Simulation summary

formula, space group, method, reflectivity for light of wavelength 450 nm [%], reflectivity for light of wavelength 550 nm [%], reflectivity for light of wavelength 633 nm [%], reflectivity for light of wavelength 650 nm [%]
cubic ZrNbFe4, "F-43m, No. 216", r²SCAN, 54, 58, 61, 61
Sc2RuAg, Fm-3m, r²SCAN, 46, 46, 51, 52
orthorhombic CaRhSn, "Pnma, No. 62", r²SCAN, 45, 50, 60, 61
tetragonal LiCoGa5, "P4/mmm, No. 123", r²SCAN, 60, 59, 63, 63
monoclinic Pd4Zn3In2, "C2/m, No. 12", r²SCAN, 43, 54, 71, 72
Co5In, Cmmm, r²SCAN, 50, 61, 67, 67
hexagonal Ta4GaSiC2, "P-6m2, No. 187", r²SCAN, 45, 51, 55, 56
tetragonal MoFeNiPt, "I-4m2, No. 119", r²SCAN, 62, 59, 61, 62
tetragonal MoFe2Pt, "I-4m2, No. 119", r²SCAN, 60, 57, 57, 57
AlTa4S8, P63/mmc, r²SCAN, 38, 34, 28, 27
monoclinic PdPtTe4, "P2/m, No. 10", r2SCAN+rVV10, 68, 70, 71, 70
tetragonal MgPtCuZn, "I-4m2, No. 119", r²SCAN, 42, 69, 76, 77
hexagonal Sc4AlN3, "P63/mmc, No. 194", r²SCAN, 29, 31, 37, 37
tetragonal Sr2Au3GaAl4, "P-4m2, No. 115", r²SCAN, 55, 63, 70, 71
orthorhombic Sc4InSnN, "Cmcm, No. 63", r²SCAN, 42, 45, 47, 48
MgAg6, R-3m, r²SCAN, 91, 96, 96, 96